Simulation summary

crystal & symmetry & functional & volume of the MLFF-optimized structure without DFT optimization [Å³ per atom] & ΔE_f with both energy and relaxation from an ML potential instead of DFT [eV per atom] & MLIP energy above competing phases (MLIP-relaxed structure, no DFT relaxation) [meV atom⁻¹] & lab value \\
\hline
ZrCoNiB2C & I-4m2 & a learned potential, on a structure that the potential relaxed and DFT didn't & 9.94 & -0.461 & 125 & - \\
FeCoBe3Si & C2 & a learned potential, on a structure that the potential relaxed and DFT didn't & 9.18 & -0.249 & 87 & - \\
Cs6Cu3P2 & P-3m1 & a learned potential, on a structure that the potential relaxed and DFT didn't & 60.76 & -0.149 & 132 & - \\
CsYHf2Te6 & Cmc21 & a learned potential, on a structure that the potential relaxed and DFT didn't & 40.79 & -1.232 & 28 & - \\
SnCl3 & R-3c & a learned potential, on a structure that the potential relaxed and DFT didn't & 26.44 & -0.978 & 172 & - \\
BaBi2O & P-3m1 & a learned potential, on a structure that the potential relaxed and DFT didn't & 31.26 & -1.304 & 133 & - \\
Na3ScZr4Se8 & R3m & a learned potential, on a structure that the potential relaxed and DFT didn't & 21.10 & -1.537 & 83 & - \\
Lu2PdSi3 & Cmmm & a learned potential, on a structure that the potential relaxed and DFT didn't & 18.11 & -0.716 & 137 & - \\
Cs2SnSi3As6 & C2/c & a learned potential, on a structure that the potential relaxed and DFT didn't & 27.86 & -0.315 & 14 & - \\
Ba3AlCSb2H & Pbca & a learned potential, on a structure that the potential relaxed and DFT didn't & 28.23 & -0.692 & 204 & - \\
LiTi5Tc3 & P3m1 & a learned potential, on a structure that the potential relaxed and DFT didn't & 15.06 & -0.244 & 86 & - \\
GeSb2Te4 & Pnma & a learned potential, on a structure that the potential relaxed and DFT didn't & 30.85 & -0.072 & 41 & GeSb2Te4 (phase not stated): formation enthalpy -92 kJ/mol \\